DFT results

Formula  Case  Theory  Remark  Dopant or impurity segregation energy, bulk Cu substitutional site as zero (negative if trapped) [eV]
Al impurity at the Σ7 (321)[-111] symmetric tilt grain boundary of face-centered cubic Cu  segregation site: most open Cu, boundary area per solute atom = 0.96 nm²  DFT-r2SCAN  this method missed its lab check  -0.13
F at the coincidence interface of Cu(111) with bcc Ta(110)  on the Cu site 1.4 Å from the interface, 1 solute atom per 0.78 nm², 14:10 surface cell match, 10.2° rotation, Ta strained by 3.1% and -2.7%  DFT-r2SCAN  not checked against measurements; an idealized interface, with no sites tried inside the Ta  -1.11
Al at the coincidence interface of Cu(111) with Ta-terminated rock-salt TaN(111)  substituting on the most compressed Cu site, one solute atom per 0.72 nm², matched at 13:9 surface cells, rotated by 13.9°, TaN strained by -2.3% and -2.3%  DFT-r2SCAN  not checked against measurements; an idealized interface, with no sites tried inside the TaN; the partner has distorted  0.17
Al at the Cu(111)/TiN(111) coincidence interface with N-terminated TiN  on the most open Cu position, 1 solute per 0.66 nm², 4:3 surface-cell ratio, 30° in-plane rotation, TiN under -2.4% and -2.4% strain  DFT-r2SCAN  not checked against measurements; an idealized interface, with no sites tried inside the TiN  -0.01
Sn at the coincidence interface of Cu(111) with N-terminated wurtzite AlN(000-1)  substituting for Cu 0.8 Å from the interface plane, one solute atom per 0.72 nm², matched at 13:9 surface cells, rotated by 13.9°, AlN strained by -2.2% and -2.2%  DFT-r2SCAN  not checked against measurements; an idealized interface, with no sites tried inside the AlN  -0.23
interfacial In in the Cu(111)/Si3N4(0001) coincidence interface (beta polymorph of Si3N4)  lowest-energy interstitial position, area per solute 0.50 nm², commensurate at 9:1 surface cells, twist angle of 0°, in-plane strains of -0.3% and -0.3% in Si3N4  DFT-r2SCAN  not checked against measurements; an idealized interface, with no sites tried inside the Si3N4  1.43